Simulation summary

Task: estimate the HSE06 with spin-orbit coupling result for Ca₂AuSb (Fm3̄m, No. 225).
Answer: band gap by HSE06 with spin-orbit coupling 0.11 eV and inversion energy by HSE06 (negative if inverted) 0.11 eV